Calculated properties

Crystal & Space group & System & Method & Remark & Result \\
\hline
3C-SiC & F-43m & Ag on Si's site, neutral, 3 unpaired electrons, 1e20 defects/cm³ & HSE06 (partly with r²SCAN force constants) + T-matrix and Boltzmann transport & the same calculation in r2SCAN missed its lab check; leaves out scattering by the defect's spin or reorientation; from a small supercell, whose images affect the defect strongly & mean phonon-defect scattering rate from the force-constant change alone (2 THz) 0.13 ns⁻¹; mean phonon-defect scattering rate from the force-constant change alone (3 THz) 0.76 ns⁻¹; mean phonon-defect scattering rate from the force-constant change alone (4 THz) 3.2 ns⁻¹; mean phonon-defect scattering rate from the force-constant change alone (6 THz) 80 ns⁻¹; mean phonon-defect scattering rate from the force-constant change alone (8 THz) 120 ns⁻¹; mean phonon-defect scattering rate from the force-constant change alone (12 THz) 84 ns⁻¹ \\
beta-gallium oxide & - & Au$_{\mathrm{Ga}}$ center, 1×10²⁰ defects per cm³ on octahedral gallium sites, each of charge +2, ignoring scattering by free electrons and holes & r²SCAN + T-matrix and Boltzmann transport & this method missed its lab check on dopants that give free carriers; the defect's scattering is probably a little low & mean phonon-defect scattering rate from the force-constant change alone (1.5 THz) 1.2 ns⁻¹; mean phonon-defect scattering rate from the force-constant change alone (2 THz) 5.1 ns⁻¹; mean phonon-defect scattering rate from the force-constant change alone (3 THz) 24 ns⁻¹; mean phonon-defect scattering rate from the force-constant change alone (4 THz) 52 ns⁻¹; mean phonon-defect scattering rate from the force-constant change alone (6 THz) 75 ns⁻¹ \\